(0001) surface of β-Si$_3$N$_4$ covered with NH$_2$ (6.0 nm⁻²) and NH (6.0 nm⁻²), reaction N-H* + N-Sn(NMe2)3* → (N)2Sn(NMe2)2* + HNMe2 (later ligand exchange; following N-H* + Sn(NMe2)4 → N-Sn(NMe2)3* + HNMe2; the grafted Sn is bonded to one NH of the surface), 1.50 nm² supercell by rev-vdW-DF2//r²SCAN+rVV10 (remark: r2SCAN+rVV10 missed its lab check on barriers; may be largely strain) -> activation barrier 1.09 eV, reverse barrier (from the adsorbed products) 0.86 eV
low-cristobalite SiO$_2$(101) carrying 4.9 single (Q³) SiOH groups per 100 Å², reaction O-BMe2* + NH3 → O-BMe(NH2)* + CH4 (co-reactant's ligand exchange; following O-H* + BMe3 → O-BMe2* + CH4; the grafted B is bonded to one O of the surface), 1.63 nm² supercell by HSE06-D3(BJ)//r²SCAN+rVV10 with a CCSD(T) cluster correction (remark: r2SCAN+rVV10 missed its lab check on barriers) -> activation barrier (from the adsorbed state) 1.87 eV, transition-state energy (relative to the separated reactants) 0.86 eV, reverse barrier (from the adsorbed products) 2.31 eV
surface-fluorinated monoclinic ZrO$_2$($\bar{1}$11) (F coverage: 18.0 atoms/nm²), ligand transfer F* + SiHCl(CH3)2 → H* + SiFCl(CH3)2, which hands H to a top Zr atom (originally bonded to 5 F and 3 O), 1.33 nm² surface cell by rev-vdW-DF2//r²SCAN+rVV10 (remark: r2SCAN+rVV10 missed its lab check on barriers; the starting site has a lower form; the surface is metastable, as it has a lower form) -> activation barrier (from the adsorbed state) 1.06 eV, transition-state energy (relative to the separated reactants) 0.56 eV, reverse barrier (from the adsorbed products) 0.30 eV
amorphous MgSiO3, reaction Mg-O + NH3 → Mg-NH2 + H-O of one molecule with one Mg-O bond, at one 2.19 Å bond picked as typical, with the attacked Mg bonded to 6 O, and the leaving O to 1 Si and 3 Mg at angles of 90°, 90° and 99° to the bond by r²SCAN on r²SCAN+rVV10 geometries (remark: barely checked against measurements; a learned potential made the glass; other bonds change too; probably about 0.2 eV too low, to judge by coupled cluster on molecules; the search is unsure in glasses with a metal; includes the molecule's move from another atom, where it may react more easily; leaves out any barrier to the bond's final parting; a higher saddle may lie on the way) -> activation barrier (from the molecule's lowest state beside the bond) 2.91 eV
clean AlN(10-10), reaction GeH4(g) → GeH3* + H* (dissociative adsorption; GeH3 goes to the N atom and H to the Al atom) at two bonded surface atoms (bare Al and bare N), 1.23 nm² cell by rev-vdW-DF2//r²SCAN+rVV10 (remark: r2SCAN+rVV10 missed its lab check on barriers) -> activation barrier (from the adsorbed state) 0.32 eV, transition-state energy (relative to the separated reactants) -0.17 eV, reverse barrier 1.71 eV
otherwise bare Si(001)-2×1 with a single-atomic-layer Ge termination, reaction SiHCl2* → SiHCl* + Cl* (decomposition of an adsorbed fragment; the group's Cl moves to a surface Ge atom that is three or more bonds from its site, and its Si atom bonds to a surface Ge atom that is two bonds from its site) at the two atoms of one dimer (Ge-SiHCl2 and Ge-H), 2.36 nm² surface cell by RPBE//r²SCAN+rVV10 (remark: r2SCAN+rVV10 missed its lab check on barriers; the reference surface relaxed to a lower form) -> activation barrier 0.88 eV
otherwise uncovered germanium (001) surface with 2×1 periodicity, reaction AsH2* → AsH* + H* (decomposition of an adsorbed fragment; the group's H moves to a surface Ge atom that is three or more bonds from its site, and its As atom bonds to a surface Ge atom that is two bonds from its site) at the two atoms of one dimer (Ge-AsH2 and Ge-H), 2.56 nm² surface cell by RPBE//r²SCAN+rVV10 (remark: r2SCAN+rVV10 missed its lab check on barriers; a lower path may exist; other bonds change too; the saddle covers only part of the step) -> activation barrier 1.88 eV
Si(100)-(2×1) passivated with one Br per dimer atom (two per dimer), etch step (*Si)2(*SiBr)SiBr + F(g) → (*Si)2SiBrF + *SiBr• (F• breaking the Si-Si dimer bond), 1.18 nm² surface cell by r²SCAN+rVV10 (remark: this method missed its lab check on barriers; a barrierless path may exist; a lower path may exist; its electronic state is in doubt; other bonds change too; semilocal DFT tends to lower or remove radicals' barriers; the etchant has already bound at the start; the path was followed in a higher electronic state; the saddle may be that of another motion) -> activation barrier (from the start of the path) 0.55 eV, transition-state energy (relative to the separated reactants) -2.66 eV
hydroxylated α-Al$_2$O$_3$(0001) (15.3 bridging OH nm⁻²), reaction O-Si(OEt)3* + H2O → O-Si(OH)(OEt)2* + EtOH (co-reactant's ligand exchange; following O-H* + Si(OEt)4 → O-Si(OEt)3* + EtOH; the grafted Si is bonded to one O of the surface), 1.37 nm² supercell by r²SCAN+rVV10 (remark: this method missed its lab check on barriers) -> activation barrier (from the adsorbed state) 1.55 eV, transition-state energy (relative to the separated reactants) 0.88 eV, reverse barrier (from the adsorbed products) 1.44 eV
(010)-oriented β-Ga$_2$O$_3$ with a hydroxylated surface, 5.8 terminal and 5.8 bridge-bonded OH per nm², reaction O-H* + ZrCp(NMe2)3 → O-Zr(C5H5)(NMe2)2* + HNMe2 (first ligand exchange), 1.37 nm² surface cell by ωB97M-V//r²SCAN+rVV10 (remark: r2SCAN+rVV10 missed its lab check on barriers; a barrierless path may exist; a lower path may exist) -> activation barrier (from the adsorbed state) 0.31 eV, transition-state energy (relative to the separated reactants) -0.96 eV, reverse barrier (from the adsorbed products) 0.81 eV
Ta(110) + 3.3 F nm⁻² (terrace), etch step *TaO + *F → TaOF(g) (the Ta is an adatom, and takes F from the terrace), 1.23 nm² surface cell by r²SCAN+rVV10 (remark: not checked against measurements; a higher saddle may lie on the way) -> activation barrier 0.61 eV, reverse barrier (from the adsorbed products) 0.84 eV, overall barrier (largest rise from any state to a later one, desorption included) 5.78 eV
(110) surface of AlAs, otherwise clean, reaction H* + H* → H2(g) (recombinative desorption) at two top atoms that face each other across a trough (Al-H and As-H), 1.36 nm² supercell by rev-vdW-DF2//r²SCAN+rVV10 (remark: r2SCAN+rVV10 missed its lab check on barriers) -> activation barrier 0.52 eV, reverse barrier (from the adsorbed products) 0.82 eV